{"compound": "AlB5N4P2", "space_group": "Amm2", "method": "r2SCAN+D3(BJ)", "calculated smallest direct gap [eV]": 1.020}
{"compound": "cubic Ga3AlP4", "space_group": "P-43m", "system": "-2.4% biaxial strain parallel to (001)", "method": "PBE", "electron effective mass [m_e]": 0.32}
{"compound": "rhombohedral cesium dichloroiodide", "space_group": "R-3m", "system": "sheared by +4.5% between the [0001] and [1-100] axes", "method": "MACE-MPA-0 (machine-learned potential)", "energy relative to the unstrained cell [meV/atom]": 0.926, "shear stress [GPa]": 0.165}
{"compound": "rhombohedral CTiO4", "space_group": "R-3m", "system": "at 8 GPa", "method": "MACE-MPA-0 (machine-learned potential)", "volume [Å³/atom]": 15.5}
{"compound": "monoclinic hafnium titanate", "space_group": "Pc", "expt.": "HfTiO4 (orthorhombic, Pbcn): optical gap 3.42 eV (film, as deposited, indirect allowed transition, XPS Hf:Ti 0.48:0.52, optical absorption)", "method": "GW (G0W0 from PBE)", "calculated band gap [eV]": 4.58}
{"compound": "tetragonal SrCaO2", "space_group": "P4/mmm", "method": "SCAN", "calculated band gap [eV]": 1.29}
{"compound": "monoclinic PbGeCSi", "space_group": "Pm", "system": "+1.5% (001) biaxial strain, out-of-plane dimension fixed", "method": "PBEsol", "remark": "doubtful", "density of states within about 0.2 eV of the Fermi level [states/eV per atom]": 0.222}
{"compound": "trigonal HgCdSSe", "space_group": "P3m1", "method": "PBE+D3", "bulk modulus [GPa]": 63}
{"compound": "NiFe", "space_group": "C2/m", "system": "+1.5% uniaxial strain along [010]", "method": "PET-OMat-S (machine-learned potential)", "energy relative to the unstrained cell [meV/atom]": 1.703, "uniaxial stress, positive in tension [GPa]": 3.106}
{"compound": "ZrVC2", "space_group": "R-3m", "system": "-3.6% uniaxial strain along [11-20], other dimensions held", "method": "LDA (VWN)", "density of states within about 0.2 eV of the Fermi level [states/eV per atom]": 0.431, "mean Fermi velocity [10⁵ m/s]": 4.062}
{"compound": "monoclinic CoCaCl5", "space_group": "C2/c", "method": "PBEsol", "remark": "doubtful", "density of states within about 0.4 eV of the Fermi level [states/eV per atom]": 0.386, "spin polarisation near the Fermi level [%]": -53.66}
{"compound": "trigonal Mo2W2Se5Te3", "space_group": "P3m1", "system": "sheared by +3.6% between the [11-20] and [1-100] axes", "method": "LDA", "remark": "doubtful: the gap is so narrow that the bands may be inverted", "hole mass (harmonic mean over directions) [m_e]": 1.176}
{"compound": "As2S3", "space_group": "C2/m", "expt.": "As2S3 (amorphous): optical gap 2.27 eV", "method": "HSE06", "calculated band gap [eV]": 1.39}
{"compound": "hexagonal molybdenum mononitride", "space_group": "P6_3/mmc", "system": "+2% biaxial strain parallel to (0001)", "method": "MACE-MPA-0 (machine-learned potential)", "lowest optical phonon at the zone centre (negative if imaginary) [cm⁻¹]": 97.72}
{"compound": "monoclinic In2CuAuO4", "space_group": "C2/m", "method": "PBEsol", "volume [Å³/atom]": 14.2}
{"compound": "InAlSb2", "space_group": "I-42d", "system": "+1% biaxial strain in the (001) plane", "method": "PBEsol", "lowest optical phonon at the zone centre (negative if imaginary) [cm⁻¹]": 45.78}
{"compound": "tetragonal Zn2MgO3", "space_group": "I-4m2", "system": "-2.4% biaxial strain parallel to (001)", "method": "PBEsol", "strain normal to the (001) plane [%]": 3.612}
{"compound": "hexagonal sodium peroxide", "space_group": "P-62m", "system": "-2.4% (11-20) biaxial strain, out-of-plane dimension fixed", "method": "PBE", "calculated smallest direct gap [eV]": 2.323}
{"compound": "cubic AlAgCu2", "space_group": "Fm-3m", "method": "EAM (force field)", "lowest optical phonon at the zone centre (negative if imaginary) [cm⁻¹]": 143.4}
{"compound": "GaIn3Se3S", "system": "isolated sheet, biaxially strained in plane by +1.5%", "method": "r²SCAN", "remark": "without LO-TO splitting", "highest zone-center phonon [cm-1]": 290}
{"compound": "NbVO5", "space_group": "Cm", "system": "-2.4% biaxial strain in the (001) plane", "method": "r²SCAN", "electron effective mass [m_e]": 1.83}
{"compound": "trigonal Pb2CGe", "space_group": "P3m1", "method": "PBE", "bulk modulus [GPa]": 48}
{"compound": "rhombohedral H2ZrTeO6", "space_group": "R-3", "system": "at 16 GPa", "method": "HSE06@PBE", "calculated band gap [eV]": 5.04}
{"compound": "tetragonal HgPbSe2", "space_group": "P4/mmm", "system": "at 1.5 GPa", "method": "LAK", "volume [Å³/atom]": 28.0}